Computed values

DFT-PBEsol gives MoSnSi (space group P3212) (-2% biaxial strain in the (0001) plane) a lowest q = 0 optical phonon frequency ν_opt (minus sign if imaginary) of 105.4 cm⁻¹.